{"formula": "Bi2InAlSe6", "sg": "R3m", "xc": "HSE06 with spin-orbit coupling", "Rashba spin-orbit coupling parameter at the top of the valence band in HSE06 [eV Å]": 1.30, "overall weight of one spin axis in the CB-edge spin texture with the HSE06 hybrid functional [%]": 50, "HSE06 lowest direct band gap minus fundamental band gap, both including spin–orbit coupling [eV]": 0.01, "overall proportion of VBM spin polarization along one axis from HSE06 [%]": 50, "valley splitting at the valence band maximum (HSE06) [meV]": 0.000}
{"formula": "rhombohedral InAlS3", "sg": "No. 160", "xc": "r²SCAN+rVV10", "theoretical density [g/cm^3]": 3.68, "cohesive energy [eV per atom]": 4.05}